Calculated properties

PBE+D3(BJ) predicts that LiAsF4 (C2/m) has a F-site bond length averaged over the 3 nearest neighbours of 2.109 Å.